DFT results

Within GGA-PBEsol, SnMn2 (space group #189) (constrained to the Mn2Ge lattice) is found to have a theoretical band gap of 0.00 eV.
Within HSE, SrTa4O11 (space group P6322) (at 8 GPa) is found to have a theoretical band gap of 5.23 eV.
TiNi2Si6 (space group P-3m1) (-3% biaxial strain in the (0001) plane) was studied in HSE, where its theoretical band gap equals 0.00 eV.
Within mTASK, Pb2Se3 (space group #15) (constrained to the Pb2Te3 lattice) is found to have a theoretical band gap of 1.60 eV.